{"compound": "CaLaAg2", "space_group": "Fm-3m", "method": "HSE", "density of states within about 0.2 eV of the Fermi energy [states/eV per atom]": 0.749, "average vF [10⁵ m/s]": 4.973}